First-principles data

[r2SCAN meta-GGA] LaScO3 [I4/mcm]: gap slope with pressure = -2.5 meV/GPa, computed gap slope with log volume = 0.42 eV, computed least direct gap slope with log volume = 0.42 eV, hydrostatic bulk modulus = 165 GPa